rhombohedral MgB2GeO6 (R-3, no. 148) was studied in r2SCAN+rVV10 (remark: doubtful: it includes the strain energy of another functional's geometry), where its ΔEf equals -2.58 eV/atom. Within DFT (PBEsol), tetragonal Ti3MnPd4 (P4/mmm, no. 123) is found to have a ΔEf of -0.54 eV/atom. tetragonal Zn3S2Se (P-4m2, no. 115) was studied in HSE06 hybrid DFT, where its ΔEf equals -0.91 eV/atom. cubic MnFe7 (Fm-3m, no. 225) was studied in OFR2 (remark: doubtful: it includes the strain energy of another functional's geometry), where its ΔEf equals 0.22 eV/atom. Within DFT (PBEsol), LaNiAl (P-6m2) is found to have a ΔEf of -0.36 eV/atom. orthorhombic CuCo2Sn2 (Pmma, no. 51) was studied in MACE-MPA-0 (machine-learned potential), where its ΔEf equals -0.06 eV/atom. Within optB86b-vdW, cubic ordered MgCd0.25Hg0.75LaIn (P-43m, no. 215) (remark: doubtful: it includes the strain energy of another functional's geometry) is found to have a ΔEf of -0.44 eV/atom. Rh3Ni (P63/mmc) was studied in r2SCAN meta-GGA (remark: doubtful: it includes the strain energy of another functional's geometry), where its ΔEf equals 0.04 eV/atom. monoclinic Ag3Sn2 (C2/m, no. 12) was studied in r2SCAN+SOC (remark: doubtful: it includes the strain energy of another functional's geometry), where its ΔEf equals 0.17 eV/atom. monoclinic TiNbW2C3 (Cm, no. 8) was studied in DFT (PBEsol), where its ΔEf equals -0.50 eV/atom. Within DFT (PBEsol), V4MnIr5 (P4/mmm) is found to have a ΔEf of -0.43 eV/atom. orthorhombic Co3In2B2 (Cmmm, no. 65) was studied in DFT-LDA (remark: doubtful: it includes the strain energy of another functional's geometry), where its ΔEf equals -0.12 eV/atom. Within MACE-MPA-0 (machine-learned potential), monoclinic ZrSn3S4Te4 (C2, no. 5) is found to have a ΔEf of -0.49 eV/atom. Within DFT (PBEsol), monoclinic Hg3SbI3 (Pm, no. 6) is found to have a ΔEf of -0.32 eV/atom. Within PET-OMAD-S (machine-learned potential), rhombohedral Ge3Pb6C (R3m, no. 160) is found to have a ΔEf of 0.60 eV/atom. trigonal NbTi2S2Se4 (P3m1, no. 156) was studied in rev-vdW-DF2, where its ΔEf equals -1.07 eV/atom. trigonal ZrTiVN3 (P3m1, no. 156) was studied in DFT (PBEsol), where its ΔEf equals -1.65 eV/atom. Within MACE-MPA-0 (machine-learned potential), triclinic Li2HSbS4 (P1, no. 1) is found to have a ΔEf of -0.58 eV/atom. Within DFT (PBEsol), NiCuAl (Imma) is found to have a ΔEf of -0.23 eV/atom. BaCaAu2As2 (P-3m1) was studied in DFT-LDA (remark: doubtful: it includes the strain energy of another functional's geometry), where its ΔEf equals -0.92 eV/atom. Within RPA@PBEsol, orthorhombic Co2Cu4AgTi (Pmm2, no. 25) (remark: doubtful: it includes the strain energy of another functional's geometry) is found to have a ΔEf of 0.08 eV/atom. Within PET-OMat-S (machine-learned potential), monoclinic InAg2Sn4 (C2/m, no. 12) is found to have a ΔEf of 0.04 eV/atom. CdHg3Zn4S8 (P3m1) was studied in r2SCAN meta-GGA, where its ΔEf equals -0.65 eV/atom. monoclinic Sn3SSeTe (Cm, no. 8) was studied in WC (remark: doubtful), where its ΔEf equals -0.45 eV/atom.